Crystal; Symmetry; System; Functional; Calculated band gap E_g [eV]
As4 In5 Sb1; R3m, no. 160; 0.5 GPa; r2SCAN0; 0.72
Co1 Mg2 Sn1; P6_3/mmc, no. 194; -; r2SCAN; 0.00